DFT results

When Fr2UTe3O12 [R-3m, rhombohedral] is calculated with r²SCAN, the mean Bader atomic volume of francium is 39.8 Å^3, the mean Bader atomic volume of uranium is 15.6 Å^3, the mean Bader atomic volume of tellurium is 9.1 Å^3 and the mean Bader atomic volume of oxygen is 14.7 Å^3.
When Na2CrZr2Se6 [C2/m, monoclinic] is calculated with r²SCAN, the largest spin magnetic moment in an atom-centered sphere is 3.41 μ_B.
When C12H12N2O2S [P-1, triclinic] is calculated with r2SCAN+rVV10, the ∂Eg/∂p is -34.7 meV/GPa, the theoretical bandgap volume deformation potential αV is 0.37 eV, the theoretical volume deformation potential of the minimum direct band gap is 0.45 eV and the bulk modulus B is 10.6 GPa.
We ran r2SCAN+rVV10 on BeCdSn2As4 [I-4, tetragonal] and found that its elastic tensor component C11 is 92.6 GPa, its elastic tensor component C12 is 48.8 GPa, its elastic tensor component C13 is 48.1 GPa, its elastic tensor component C33 is 97.5 GPa, its elastic tensor component C44 is 44.2 GPa and its elastic tensor component C66 is 44.7 GPa.